Crystal  Space group  Case  Functional  Remark  Result
SnTaTi  -  (001) surface slab, thickness ~7 Å, Sb replacing the outermost Sn atoms  PBEsol  -  density of states within about 0.2 eV of the Fermi level 0.724 states/eV per atom
Fe5Pd7  C2/m  (100) surface, 6.6 Å film  LDA  -  density of states within about 0.2 eV of the Fermi level 1.056 states/eV per atom; spin polarisation near the Fermi level -65.63 %; largest spin moment on one atom 3.229 μB
CuPtLa3  No. 12  -  PBEsol  -  density of states within about 0.2 eV of the Fermi level 0.938 states/eV per atom; shear modulus (Hill average) 17.18 GPa; Young's modulus (Hill average) 45.91 GPa; Poisson's ratio (Hill average) 0.337; longitudinal speed of sound in a polycrystal 2.881 km/s; transverse speed of sound in a polycrystal 1.430 km/s
CrRu5Al4  P4/mmm  (110) surface, 6.3 Å film  PBEsol  doubtful: the cells may be in different spin or electronic states, so their differences needn't come from the stated change  density of states within about 0.2 eV of the Fermi level 1.073 states/eV per atom
InCo2Ta(110) slab  No. 225  6.4 Å slab  PBEsol  -  density of states within about 0.2 eV of the Fermi level 0.790 states/eV per atom; largest spin moment on one atom 0.001 μB; spin polarisation near the Fermi level -6.68 %
HfAu5  Cmmm  -  vdW-DF-C09  -  density of states within about 0.2 eV of the Fermi level 0.448 states/eV per atom
Mo3TaTi2(110) slab  No. 99  6.7 Å slab  r2SCAN  -  density of states within about 0.2 eV of the Fermi level 0.919 states/eV per atom
MnWVTi(110) slab  No. 216  10.6 Å slab  BLYP  -  density of states within about 0.2 eV of the Fermi level 1.210 states/eV per atom
ZnSc2Mg(110) slab  No. 123  7.0 Å slab  HISS  -  density of states within about 0.2 eV of the Fermi level 0.699 states/eV per atom
SnGe2(001) slab  No. 63  hydrogen-terminated film, 13.7 Å thick  r2SCAN  -  density of states within about 0.2 eV of the Fermi level 0.048 states/eV per atom
Al2Ni2PtRu  -  (110) surface slab, roughly 8 angstroms thick  r2SCAN  -  density of states within about 0.2 eV of the Fermi level 0.698 states/eV per atom
IrLaGeN  -  (100) surface slab, approximately 10 Å thick, indexed in the ordered unit cell, with Pd on the outermost Ir sites  r2SCAN  -  density of states within about 0.2 eV of the Fermi level 0.369 states/eV per atom
GaInCa3(001) slab  No. 63  5.3 Å slab  HLE17  -  density of states within about 0.2 eV of the Fermi level 0.567 states/eV per atom
ZnTaTiC(11-20) slab  No. 160  9.2 Å slab  LDA  -  density of states within about 0.2 eV of the Fermi level 0.647 states/eV per atom
Cu5Ni(10-10) slab  No. 164  8.7 Å slab  PBEsol  -  density of states within about 0.2 eV of the Fermi level 0.551 states/eV per atom; largest spin moment on one atom 0.000 μB
Ga3CuEu  No. 107  -  HSE06  not the ground state  density of states within about 0.2 eV of the Fermi level 0.307 states/eV per atom; spin polarisation near the Fermi level 5.74 %; largest spin moment on one atom 6.917 μB
SnInAg  No. 10  -  LDA  doubtful  density of states within about 0.2 eV of the Fermi level 0.425 states/eV per atom
Al2GaCuRh2Hf3(010) slab  No. 38  12.4 Å slab  r²SCAN+SOC  -  density of states within about 0.2 eV of the Fermi level 0.522 states/eV per atom
Al3AgSc3Ge2(10-10) slab  No. 189  5.8 Å slab  vdW-DF3-opt2  -  density of states within about 0.2 eV of the Fermi level 0.316 states/eV per atom
MgTiAuAg  F-43m  (110) surface, 6.8 Å film  GAM  -  density of states within about 0.2 eV of the Fermi level 1.179 states/eV per atom
Rh3V2(110) slab  No. 71  6.5 Å slab  HSE06  -  density of states within about 0.2 eV of the Fermi level 0.571 states/eV per atom
Al2NiTi  -  (001) surface slab, approximately 12 Å thick, indexed in the ordered unit cell, with Cu on the outermost Al sites  r2SCAN  -  density of states within about 0.2 eV of the Fermi level 0.528 states/eV per atom
Ga2Ru2La2C  No. 12  -  HSE06  -  density of states within about 0.2 eV of the Fermi level 0.363 states/eV per atom
Cu5Au(100) slab  No. 65  5.5 Å slab  HSE06  -  density of states within about 0.2 eV of the Fermi level 0.303 states/eV per atom